(121) tetragonal FeTi4 surface (I4/m)
functional: DFT (r2SCAN)
specific surface energy: 2.0 J/m^2

rhombohedral O6RuSr4 (R-3c)
functional: hybrid DFT (HSE06)
calculated bandgap: 1.9 eV

(111) orthorhombic TiW2 surface (Fmmm)
functional: DFT (r2SCAN)
electron work function: 4.3 eV

AgGaSnS4 (I-4), temperature: 300
functional: r2SCAN+rVV10
largest principal value of the r2SCAN BTE lattice thermal conductivity tensor at 300 K: 4.89 W/mK
direction-averaged phonon thermal conductivity of the isotopically pure crystal at 300 K from the Boltzmann transport equation with r2SCAN: 3.81 W/mK
relative weight of four-phonon processes in the scattering of heat-conducting phonons at 300 K (r2SCAN Boltzmann transport): 19.8 %
κ-weighted median phonon MFP (r2SCAN, BTE, 300 K): 24.2 nm
r2SCAN-BTE κl ∥ a at 300 K: 4.89 W/mK
b-axis κl at T = 300 K obtained by solving the BTE with the r²SCAN functional: 4.89 W/mK

orthorhombic BLiY (Cmcm)
functional: DFT (r2SCAN)
V/N: 19 Å^3/atom

(110) L21 GaMnRu2 surface
functional: DFT (r2SCAN)
electron work function: 4.6 eV

Sc3Rh4Zn (R-3m)
functional: DFT (r2SCAN)
r2SCAN resistivity of a square wire of width 8 nm at 300 K, including any spin-orbit correction: 27.3 μΩ cm
Drude relaxation time at 300 K (r2SCAN, with any spin-orbit correction): 35.5 fs
Ziman resistivity ρe-ph at T = 77 K (r²SCAN plus SOC correction, if any): 0.97 μΩ cm
r2SCAN plasma energy including any spin-orbit correction: 4.54 eV
relative increase in electron-phonon resistivity with temperature at 300 K in r²SCAN (spin-orbit correction included, if any): 0.368 % per K
resistivity anisotropy ρ_max/ρ_min (r2SCAN, with any spin-orbit correction): 1.03

rhombohedral EuGd3S4 (R-3m), temperature: 300
functional: DFT (r2SCAN)
relative weight of four-phonon processes in the scattering of heat-conducting phonons at 300 K (r2SCAN Boltzmann transport): 35.2 %
κ-weighted median phonon MFP (r2SCAN, BTE, 300 K): 497.4 nm

B20 GeRu
functional: a calculation of effective masses (r2SCAN on HSE06's structure, without spin-orbit coupling)
abs(Ec↑ − Ec↓): 0.00 eV
splitting between the lowest and next conduction bands at the conduction band minimum: 0.50 eV
closest approach in energy of the top valence band to the next lower band around the VBM: 0.15 eV
effective hole mass mh* along the direction of smallest mass: 2.01 m_e
highest hole effective mass in any crystal direction: 2.01 m_e
abs(Ev↑ − Ev↓): 0.00 eV

tetragonal Rb2SnSrTe4 (I-42m)
functional: DFT (r2SCAN)
V/N: 40 Å^3/atom

orthorhombic Ni3RhSi4 (Pmn21)
functional: DFT (r2SCAN)
V/N: 12 Å^3/atom

tetragonal ordered ZnSe0.2S0.8 (I-4m2)
functional: DFT (r2SCAN)
largest principal value of the r2SCAN BTE lattice thermal conductivity tensor at 300 K: 19.56 W/mK